Computed values

the gas-phase dissociation IrCp(CO)(PMe3)⁺ → IrCp(CO) + PMe3⁺
functional: ωB97M-V//ωB97X-D3(BJ)
remark: not checked against measurements; a ground state's spin is unsure
dissociation energy at 0 K: 4.63 eV

Ge(SH)₄⁺ → Ge(SH)₃⁺ + SH (gas phase)
functional: ωB97M-V//ωB97X-D3(BJ)
remark: not checked against measurements
dissociation energy at 0 K: 1.03 eV

the gas-phase dissociation InH(OMe)2⁻ → InH(OMe) + OCH3⁻
functional: ωB97M-V//ωB97X-D3(BJ)
remark: not checked against measurements
dissociation energy at 0 K: 2.64 eV

O atom loss from gas-phase IrO₂I₂⁻ to give IrOI₂⁻
functional: ωB97M-V//ωB97X-D3(BJ)
remark: not checked against measurements; unsure, as CCSD(T) disagrees
dissociation energy at 0 K: 4.27 eV